monoclinic HfO₂, Se replacing O, on the O site with 3 Hf neighbours at a mean 2.08 Å, net spin 0 μB at charge 0 and 1 μB at charge -1 / DD-r2SCAN + one-dimensional multiphonon theory with HSE06 coupling (remark: from an extrapolated curve; near or past the s-wave limit, so it only shows fast capture; such values missed their lab check badly, and real capture can be far faster) / direct multiphonon electron capture cross-section at 300 K, charge state 0: 1.1e-13 cm²